Calculated properties

At the r²SCAN level, Ba2CaS3 (space group #71) shows an energy of formation of -2.38 eV per atom. At the rev-vdW-DF2 level, ZrMo3CN3 (space group P3m1) (remark: doubtful: it includes the strain energy of another functional's geometry) shows an energy of formation of -0.69 eV per atom. At the rVV10 level, Zr4S3SeTe4 (space group #156) shows an energy of formation of -1.21 eV per atom. According to HSE, HfWTi2Si4 (space group Pm) has an energy of formation of -0.59 eV per atom. According to r²SCAN, KIrS2 (space group #160) has an energy of formation of -0.89 eV per atom. According to GGA-PBEsol, MoCu3Al2 (space group #123) has an energy of formation of -0.07 eV per atom. According to r²SCAN+SOC, TaAg2 (space group #63) has an energy of formation of 0.45 eV per atom. At the MS-B86bl level, Ti4WCo5 (space group #123) (remark: doubtful: it includes the strain energy of another functional's geometry) shows an energy of formation of -0.31 eV per atom.